Mn2Pt5Zn (Pbam), (100) surface, 10.9 Å film by DFT-r2SCAN -> density of states within about 0.2 eV of the Fermi level 0.544 states/eV per atom, spin polarisation near the Fermi level -5.17 %, largest spin moment on one atom 4.348 μB
Sb₃ScSe₄Te₂, Cd_Sb (site 3 of 3) in a sheet, substitution level 1/6 by DFT-HSE06 (remark: doubtful: differences from other cells or methods may come from unequal k-meshes, smearings or other settings) -> calculated widest gap near the Fermi level 1.368 eV